Simulation summary

gaseous Al(tBu)Cl2, name: (tert-butyl)dichloroaluminium; r2SCAN-D4//ωB97X-D3(BJ) (remark: not checked against measurements); electron affinity E(optimized neutral) − E(optimized anion) 1.11 eV; vertical electron detachment energy of the anion 2.06 eV
gaseous SiH(C2H4), name: (ethylene)hydridosilicon; ωB97M-V//ωB97X-D3(BJ) (remark: not checked against measurements); electron affinity E(optimized neutral) − E(optimized anion) 1.74 eV
gaseous BCl(NSi2H6), name: chloro(disilylamido)boron; ωB97M-V//ωB97X-D3(BJ) (remark: not checked against measurements); AEA (anion rearranges) 2.69 eV
gaseous CHClCH; ωB97M-V//ωB97X-D3(BJ) (remark: not checked against measurements); AEA to a weakly bound anionic complex of fragments 3.21 eV